Computed values

* Cu₉Pb₂Sn₈ [P3̄m1, no. 164]: r2SCAN bulk modulus B 71 GPa
* Ti₃Ru₅B₂ [P4/mbm, no. 127]: r2SCAN bulk modulus B 259 GPa
* TiSiN₂ [Pmma, no. 51]: r2SCAN bulk modulus B 212 GPa
* CaMo₄Ru₄₅Os₆ [P6̄m2, no. 187]: r2SCAN bulk modulus B 321 GPa
* Fe₁₂SbO₄(PO₄)₇ [P1, no. 1]: r²SCAN+U bulk modulus B 89 GPa
* Ta8InBi [I4mm]: r²SCAN+rVV10 bulk modulus B 133 GPa
* GaTa₂Te₂ [C2/m, no. 12]: r2SCAN bulk modulus B 30 GPa
* LuNi₃Cu₂ [R3m, no. 160]: r2SCAN bulk modulus B 158 GPa
* CoRuAlSi [F-43m]: r2SCAN bulk modulus B 233 GPa
* MgBe4Ga2Si2N8 [P2/c]: r2SCAN bulk modulus B 156 GPa
* Li₂MgBr₄ [Fmmm, no. 69]: r²SCAN+rVV10 bulk modulus B 27 GPa
* LuIr3Sn2 [P6mm]: r2SCAN bulk modulus B 148 GPa
* K₂ScCuP₂ [P4̄m2, no. 115]: r²SCAN+rVV10 bulk modulus B 39 GPa
* TiTaFe4Al2H [Pmmm]: r2SCAN bulk modulus B 220 GPa
* CaRe₉Ru₅₀ [P6̄2m, no. 189]: r2SCAN bulk modulus B 330 GPa
* BaZr₄N₆ [P2/m, no. 10]: r2SCAN bulk modulus B 143 GPa